{"compound": "MgZnIn2F6", "space_group": "Fm-3m", "method": "r2SCAN", "conduction-band effective mass [mₑ]": 0.43}
{"compound": "ZnAgSH", "space_group": "R-3m", "method": "r2SCAN", "conduction-band effective mass [mₑ]": 0.60}
{"compound": "NaGaIn2I6", "space_group": "R-3", "method": "r2SCAN", "conduction-band effective mass [mₑ]": 2.26}
{"compound": "Ca2BiSbO6", "space_group": "R-3", "method": "PBEsol+D3(BJ)", "conduction-band effective mass [mₑ]": 0.62}